Simulation summary

[r2SCAN ΔSCF on r2SCAN+rVV10 geometries] bare TiN(100), Zn atom (in C2H5Zn; bonded to C, and to 2 Ti of the surface) of the adsorbed product of the step ZnEt2 → ZnEt* + Et*, coverage 0.86 per nm² (remark: its lab check passed, but had no case like this; its calibration, in a metal, may not carry over; the product may have lower forms): Zn 2p3/2 core-level binding energy relative to EF (calibrated against one experimental peak) = 1021.42 eV
[optB88-vdW//rev-vdW-DF2] HCO adsorbed on a (110) molybdenum surface already carrying 2.3 acetylacetonate groups per square nanometer, 1.75 nm² cell, acac: acetylacetonate (remark: the same calculation in rev-vdW-DF2 missed its lab check on clean surfaces; the layer rearranges into a higher form than its reference, and a lower one may exist; the layer has a lower arrangement that the search missed): ΔEf (vs. CH4(g), H2O(g), H2(g)) = 0.48 eV
[r2SCAN meta-GGA] a-In–Ga–Zn–O with cation ratio In:Ga:Zn = 3:2:1, O atom (bonded to 3 In and 1 Zn; 3.35 Å from the defect) at an O vacancy (charge +2; the missing O was bonded to 1 Ga and 3 Zn; nearest metals Zn at 2.4 Å, Zn at 2.5 Å, Zn at 2.6 Å, Ga at 2.7 Å and In at 3.1 Å) (remark: not checked against measurements; a learned potential made the glass; without the cell's charged background, about 0.2 eV higher per unit of positive charge; with the core hole its sign may differ): O 1s BE shift (initial state only) vs. mean O BE of the defect-free film = -0.22 eV, initial-state O 1s core-level binding energy shift relative to the same atom in the defect-free structure = -0.03 eV
[LAK on r2SCAN geometries] amorphous In-Ga-Zn oxide (In:Ga:Zn = 1:1:4), O atom (neighbours Zn at 1.96 Å (which has 4 O), In at 2.06 Å (3 O), In at 2.06 Å (4 O); 4.24 Å from the defect) at an O vacancy holding one H (charge 0; as H on metal; the missing O was bonded to 1 Ga and 2 Zn; nearest metals Ga at 1.9 Å, Zn at 2.0 Å, Zn at 2.3 Å, In at 2.8 Å and Zn at 3.5 Å) (remark: not checked against measurements; a learned potential made the glass; it may ionize in a larger cell; this form is never the stable one in HSE06): ¹⁷O Fermi contact term = -66.0 MHz, ¹⁷O hyperfine tensor eigenvalue closest to zero = -49.0 MHz, principal ¹⁷O HFCC (middle in magnitude) = -49.0 MHz, largest-magnitude principal component of the oxygen-17 hyperfine interaction = -101 MHz
[r2SCAN+rVV10 with HSE06 band edges] GaAlSb2 [P-4m2], C on Sb's site, an ordered alloy, with the pure elements as reservoirs (remark: not checked against measurements): formation energy ΔEf with the Fermi level at the center of the bandgap = 2.10 eV, stable charge state q at midgap EF = -1 e
[r2SCAN+rVV10 with HSE06 band edges] rhombohedral GeTe, Te-site N (remark: spin-orbit coupling matters here, and is left out; this method missed its lab check): (-1/-3) level relative to the valence band maximum = 0.37 eV, (-1/-3) level's depth below the conduction band minimum = 0.35 eV
[G0W0@ωB97X-D3(BJ)//ωB97X-D3(BJ)] gaseous GaOF, name: fluorooxogallium: ionisation energy of occupied level 1, counted from the highest, degenerate levels grouped = 10.9 eV
[r2SCAN meta-GGA] amorphous In-Zn oxide (In:Zn = 1:2), Zn atom (bonded to 4 O at 1.92 to 2.07 Å) (the lower in coupling of 2 such), defect-free, quenched sample 4 (remark: such values missed their lab check; a learned potential made the glass): ⁶⁷Zn quadrupolar coupling constant C_Q = -22.2 MHz, asymmetry parameter of the nuclear quadrupole interaction = 0.50
[optB88-vdW//rev-vdW-DF2] Si2Cl6 on Si-terminated CoSi2(111) with 8.1 Cl atoms per nm² preadsorbed, simulation cell of 1.12 nm² in the surface plane (remark: the same calculation in rev-vdW-DF2 missed its lab check on clean surfaces; the surface itself rearranges): Ead (negative = bound) = -0.51 eV, adsorption energy relative to that on the clean surface (positive = destabilized) = 0.14 eV
[PBEsol ΔSCF on r2SCAN+rVV10 geometries] pristine GaN (10-10) facet, C atom (bonded to 3 H and Si; one of 3 alike) of intact adsorbed SiMe3(NMe2), θ = 1.01 nm⁻² (remark: not checked against measurements; at best metastable, as a reacted form is lower): ΔBE(C 1s) vs. C bonded to 3 H and 1 Si in Me3SiNMe2(g) = -0.39 eV
[rev-vdW-DF2] TMGa adsorbed on the clean Ag(111) surface, not dissociated, surface concentration 0.87E14 cm-2 (remark: the same calculation in r2SCAN+rVV10 missed its lab check): energy of adsorption, negative when adsorption is favorable = -0.53 eV
[transition-state theory with Eckart tunneling on ωB97M-V//ωB97X-D3(BJ)] gas-phase reaction SiBr4 + CH3CH2OH → SiBr3OCH2CH3 + HBr (remark: this method missed its lab check on rates; part of the path wasn't followed, so the barrier may be higher): base-10 logarithm of the high-pressure-limit probability of reaction per collision at 100 °C = -12.7, base-10 logarithm of the high-pressure-limit probability of reaction per collision at 200 °C = -11.3, base-10 logarithm of the high-pressure-limit probability of reaction per collision at 300 °C = -10.3, base-10 logarithm of the high-pressure-limit probability of reaction per collision at 400 °C = -9.6
[HSE06 on r2SCAN geometries] amorphous gallium-zinc oxide (5:1 Ga:Zn), O atom (bonded to 3 Ga at 1.83 to 1.98 Å) (the lower in coupling of 2 such), no defects, quench #7 (remark: such values missed their lab check; a learned potential made the glass): ¹⁷O QCC (C_Q) = 5.41 MHz
[r2SCAN with half a core hole] amorphous In-Ga oxide (In:Ga = 1:1), O atom (of a hydroxyl; neighbours Ga at 1.88 Å (which has 4 O), In at 2.12 Å (6 O); H at 0.994 Å; 0.99 Å from the defect) at interstitial H (charge +1; as a hydroxyl; nearest metals Ga at 2.5 Å, In at 2.7 Å, In at 2.7 Å, Ga at 2.8 Å and In at 3.1 Å) (remark: such values missed their lab check; a learned potential made the glass): O K-edge absorption onset shift relative to the same atom without the defect = 1.80 eV, O K-edge XAS centroid shift vs. the same atom in the defect-free structure = 1.76 eV
[RPBE//rev-vdW-DF2] elementary step CH2CO* + * → CHCO* + H* on Cu(111): ETS − E(gas-phase reactant) = 1.24 eV
[r2SCAN+rVV10] α-cristobalite SiO2(101) with 4.9 single silanols per nm², band of the bend of OH bonded to Hf and Si (one mode per cell) at the reacting site after the step O-HfCl3* + MeOH → O-HfCl2(OMe)* + HCl (earlier: HfCl4 binds at O-H and loses Cl as HCl), 1.6 nm² cell (remark: not checked against measurements; the product may have lower forms): infrared intensity I⊥ (per cell, field perpendicular to the surface plane) = 250 km/mol
[r2SCAN meta-GGA] amorphous In-Ga-Zn oxide (In:Ga:Zn = 1:1:2), O atom (bonded to 1 In, 1 Ga and 2 Zn; 3.25 Å from the defect) at an O vacancy (charge 0; the missing O was bonded to 2 In and 2 Zn; nearest metals Zn at 1.6 Å, In at 1.9 Å, In at 2.4 Å, Zn at 2.6 Å and Ga at 3.3 Å) (remark: not checked against measurements; a learned potential made the glass; with the core hole its sign may differ): O 1s BE shift (initial state only) vs. mean O BE of the defect-free film = 0.04 eV, initial-state O 1s core-level binding energy shift relative to the same atom in the defect-free structure = -0.14 eV
[HSE06 hybrid DFT] m-HfO2, defect pair of Hf-site La and Hf-site W, charge +2, spin 1/2, about C1 symmetry, nucleus: La with 7 O at 2.30 to 2.42 Å, part of the defect, 4.38 Å from the atom with the most spin (remark: the isotropic part lacks core polarization): isotropic part of the ¹³⁹La hyperfine tensor = 113 MHz, anisotropic ¹³⁹La hyperfine coupling constant b (A∥ = a + 2b) = 35.7 MHz
[HSE06 hybrid DFT] cubic Y2O3, defect pair of Y-site Hf and an O monovacancy, charge 0, spin 1/2, on the Y site with 6 O at a mean 2.28 Å, about C1 symmetry, nucleus: O with 4 Y at 2.24 to 2.31 Å, 4.46 Å from the atom with the most spin: isotropic part of the ¹⁷O hyperfine tensor = -7.43 MHz, axial component of the ¹⁷O hyperfine tensor, (A∥ − A_iso)/2 = -1.83 MHz, ¹⁷O quadrupolar coupling constant CQ = -0.77 MHz, nuclear quadrupole coupling asymmetry η = 0.63, Voronoi spin population of the atom = 0.037 electrons, atomic s spin population ρs (PAW sphere) = 0.001 electrons
[B3LYP-D4/C-PCM] fifth transition state in the aqueous cleavage of the Si-N bond of Si(NH2)F2-NHSiH3 (a cluster model of silicon nitride) by water (helped by NH3), 3 further explicit waters, etchant at 1 mol/L, associative path; at this point: H transfer: Si(central)–N(leaving) bond length = 1.882 Å, magnitude of the imaginary frequency ν‡ = 1040 cm⁻¹
[r2SCAN+rVV10] single platinum atom on the (0001) face of osmium: nearest-neighbor Os distance at the saddle point of the minimum-barrier hop = 2.49 Å, elevation above the unadsorbed surface's outermost atom at the activated state of the easiest hop = 2.04 Å, Bader partial charge at the lowest-barrier hop's transition state = -0.33 e, absolute Hirshfeld spin moment of the adatom at the saddle point of the easiest hop = 0.00 Bohr magnetons
[ωB97M-V//ωB97X-D3(BJ)] the reactant complex of the gas-phase insertion Ti(CH3)2Cp2 + SiCl2 → Ti(SiCl2CH3)(CH3)Cp2, singlet (remark: not checked against measurements): H − H(separated reactants) at 298 K = -26.3 kJ mol⁻¹
[r2SCAN meta-GGA] a-In–Ga–Zn–O with cation ratio In:Ga:Zn = 2:1:3, O atom (bonded to 1 In and 3 Zn; 3.05 Å from the defect) at an O vacancy holding one H (charge -1; as H on metal; the missing O was bonded to 1 In and 3 Zn; nearest metals Zn at 2.0 Å, Zn at 2.2 Å, In at 2.2 Å, Zn at 2.4 Å and Zn at 3.2 Å) (remark: such values missed their lab check; a learned potential made the glass; it may ionize in a larger cell; metals trap two of the electrons, and in HSE06 such forms are almost never as stable as charge +1): ¹⁷O QCC (C_Q) = 2.43 MHz, asymmetry parameter of the nuclear quadrupole interaction = 0.52
[r2SCAN meta-GGA] TaN [Fm-3m, no. 225], cleavage along the (111) plane, interlayer spacing 1.27 Å at the cut, Ta termination on one face and N on the other (remark: in r2SCAN the structure is unstable, or nearly so, even before it's strained): unrelaxed E_sep (opening δ = 0.15 Å) = 0.154 J m-2, unrelaxed E_sep (opening δ = 0.3 Å) = 0.544 J m-2, unrelaxed E_sep (opening δ = 0.45 Å) = 1.091 J m-2, unrelaxed E_sep (opening δ = 0.6 Å) = 1.716 J m-2, unrelaxed E_sep (opening δ = 0.8 Å) = 2.555 J m-2, unrelaxed E_sep (opening δ = 1.05 Å) = 3.465 J m-2
[r2SCAN on HSE06 geometries] 4H-SiC [P63mc, no. 186], Si-site vanadium, 4H polytype, charge 0, spin 1/2, on the quasi-cubic site of Si, about Cs symmetry, nucleus: Si with 4 C at 1.87 to 1.90 Å, 3.13 Å from the atom with the most spin, mean of 4 alike: Voronoi spin population of the atom = 0.009 electrons
[r2SCAN+rVV10] a shorted capacitor of wurtzite AlN (0001) between Al(111) electrodes, 8 cation planes thick, fcc Al strained to fit the film, abrupt single-domain model, polarized from bottom to top, with one N vacancy in the layer of cation plane 4 from the bottom, one per 58 Å², neutral cell (remark: not checked against measurements; an electrode reconstructed): formation energy of a vacancy with respect to N2 at 0 K, without correction = 6.02 eV, defect-to-bottom-electrode electron transfer (Bader, electrode atoms only) = 0.34, Bader electron transfer from the defect to the top electrode atoms = -0.09
[PBEsol on HSE06 geometries] ordered Hf0.5Zr0.5O2 [Pc, no. 7], defect pair of O-site F and Hf-site Y, polar orthorhombic phase, Hf and Zr in alternate (001) planes, charge +1, spin 1/2, on the O site with 2 Hf and 1 Zr at a mean 2.11 Å, about C1 symmetry, nucleus: Y with 1 F at 2.20 Å and 6 O at 2.20 to 2.35 Å, part of the defect, 2.35 Å from the atom with the most spin (remark: a lower, rearranged state exists; the isotropic part lacks core polarization): ⁸⁹Y Fermi contact coupling a_iso = 0.91 MHz, anisotropic ⁸⁹Y hyperfine parameter b (A∥ = a + 2b) = -0.58 MHz
[PBEsol ΔSCF on r2SCAN geometries] c-BN, B-on-N antisite, charge +4, atom: B with 3 N at 1.57 to 1.58 Å and 4 B at 1.87 to 2.06 Å, part of the defect (remark: such values missed their lab check, which had only other elements; less sure, as charge may have moved towards the hole): B 1s binding energy shift with respect to the pristine bulk = 4.05 eV
[DD-PBE0 on HSE06 geometries] ZrSiO4 [I41/amd], La on Zr's site next to interstitial H, charge +2, spin 1, about C1 symmetry, nucleus: O with 1 Si at 1.64 Å and 2 Zr at 2.15 to 2.79 Å, with the most spin (remark: the defect's images may have set the spin's place): isotropic part of the ¹⁷O hyperfine tensor = -19.8 MHz, axial component of the ¹⁷O hyperfine tensor, (A∥ − A_iso)/2 = -52.3 MHz, ¹⁷O quadrupolar coupling constant CQ = -11.7 MHz, Voronoi spin population of the atom = 0.651 electrons
[PBEsol on HSE06 geometries] AlN, defect pair of Al-site Li and H in an interstitial position, charge +1, spin 1, about Cs symmetry, nucleus: Al with 4 N at 1.87 to 1.90 Å, 1.9 Å from the atom with the most spin, mean of 4 alike (remark: the ground state is unsure): quadrupole coupling constant CQ(²⁷Al) = 3.26 MHz, Voronoi spin population of the atom = 0.001 electrons
[rev-vdW-DF2] substitutional Pt at the Mo site 1.2 Å below the Si-terminated (10-11) surface of hexagonal MoSi2 (remark: this method missed its lab check on pure metals): substitution energy of Pt for Mo relative to bulk Pt and bulk Mo = 0.08 eV, ΔE_seg (this site minus the equivalent site at 4.6 Å depth) = -1.13 eV
[r2SCAN meta-GGA] an O vacancy near the interface of amorphous Al2O3 on amorphous SiO2, 2.1 Å into the amorphous Al2O3 from interface 1, total charge +2, reaction: H in the O vacancy + H on a nearby anion → the vacancy + H2 (remark: one path at one site in one model; an end point may not be fully relaxed; may include a change elsewhere in the stack; not checked against measurements): barrier height for the reverse reaction = 1.06 eV